Calculated properties

Task: estimate the r2SCAN shifted to the HSE06 gap result for RbCeNbO5 [C2/c].
Answer: n(0) 1.87, electronic part of the relative permittivity (εel) 3.51, refractive index n (λ = 589 nm) 1.92, Δn(λ → ∞) 0.156, birefringence value (Δn) at λ = 589 nm 0.174 and Abbe no. 28

Task: estimate the r2SCAN shifted to the HSE06 gap result for TlAgZrF6 [P312, #149].
Answer: n(0) 1.55, electronic part of the relative permittivity (εel) 2.41, refractive index n (λ = 589 nm) 1.57, Δn(λ → ∞) 0.014, birefringence value (Δn) at λ = 589 nm 0.014 and Abbe no. 51